LDA gives Mg4SSeTe2 (P3m1, trigonal) a mean electron mass of 0.20 electron masses.

HSE06@PBE predicts that GeSi2 (C2/m) (+3% uniaxial strain along [100]) has a computed smallest direct gap of 0.806 eV.